Computed values

We ran LDA on GaBP2 [R3m] (remark: without LO-TO splitting) and found that its highest-frequency Γ mode without LO–TO splitting is 732 cm⁻¹.